DFT results

| Compound | Space group | Functional | Remark | ΔH$_{mix}$ relative to Li$_{2}$PbGeS$_{3}$Se (Cm) and Li$_{2}$PbGeTe$_{3}$Se (Cm) [meV per atom] |
|---|---|---|---|---|
| Li$_{2}$PbGeTeS$_{2}$Se | Cm | MACE-MPA-0 (machine-learned potential) | doubtful: the cell and its end members may not have kept one structure | 15.17 |